| formula | symmetry | functional | cell volume per atom [A^3/atom] |
|---|---|---|---|
| PbGeSbO6 | #163 | r²SCAN | 13 |
| Tl2PbO4 | #227 | r²SCAN | 17 |
| BaCaCoF6 | #163 | r2SCAN+U | 17 |
| CaRe2O8 (calcium perrhenate) | #164 | r2SCAN+rVV10 | 15 |